Calculations on vacant O site in amorphous In–Ga–Sn oxide (In:Ga:Sn = 1:1:1) (site-averaged) with DD-PBE0 (remark: a learned potential made the glass; not checked against measurements; only 6 of 12 sites gave a value; in r2SCAN it would probably ionise first at most sites; a larger cell would probably lower r2SCAN's barrier at most sites) yield a lowest single-step vacancy migration energy, charge state 0 of 1.64 eV.